{"formula": "Rb3Fe2Cl9", "sg": "P-3m1", "xc": "r²SCAN+U+rVV10", "electron effective mass [m₀]": 3.10}
{"formula": "orthorhombic MgScInSe₃", "sg": "Cmcm, #63", "xc": "r²SCAN+rVV10", "electron effective mass [m₀]": 0.81}
{"formula": "rhombohedral TlTmIn₂Cl₆", "sg": "R3̄, #148", "xc": "r²SCAN+rVV10", "electron effective mass [m₀]": 0.81}
{"formula": "CaIrO3-type Fe₂O₃", "xc": "r²SCAN+U", "electron effective mass [m₀]": 2.00}
{"formula": "BaPdO3", "sg": "C2/m", "xc": "DFT (r2SCAN)", "electron effective mass [m₀]": 1.60}
{"formula": "orthorhombic Cs₂NaLiSe₂", "sg": "Ibam, #72", "xc": "r²SCAN+rVV10", "electron effective mass [m₀]": 0.70}
{"formula": "rhombohedral Mg₃Al₂Se₆", "sg": "R3, #146", "xc": "r²SCAN+rVV10", "electron effective mass [m₀]": 0.26}
{"formula": "monoclinic LiTl₃Pu₂S₆", "sg": "C2/m, #12", "xc": "r²SCAN+rVV10", "electron effective mass [m₀]": 11.00}
{"formula": "monoclinic CsCl₄F", "sg": "C2/m, #12", "xc": "r²SCAN+rVV10", "electron effective mass [m₀]": 0.65}
{"formula": "monoclinic GdCrBr₆", "sg": "C2, #5", "xc": "r²SCAN+U+rVV10", "electron effective mass [m₀]": 3.00}
{"formula": "Ruddlesden–Popper Na₂Gd₂Ti₃O₁₀", "xc": "DFT (r2SCAN)", "electron effective mass [m₀]": 0.71}
{"formula": "trigonal LiSnVCl₆", "sg": "P3̄1c, #163", "xc": "r²SCAN+U", "electron effective mass [m₀]": 32.00}
{"formula": "tetragonal BaMn₂P₂", "sg": "I4/mmm, #139", "xc": "DFT (r2SCAN)", "electron effective mass [m₀]": 0.34}
{"formula": "HfB2O5", "sg": "P21/c", "xc": "DFT (r2SCAN)", "electron effective mass [m₀]": 2.50}
{"formula": "monoclinic Tl₃Bi₂NpTe₆", "sg": "C2/m, #12", "xc": "r²SCAN+rVV10", "electron effective mass [m₀]": 0.24}
{"formula": "hexagonal RaGa(BO₃)F₂", "sg": "P6₃/m, #176", "xc": "DFT (r2SCAN)", "electron effective mass [m₀]": 0.45}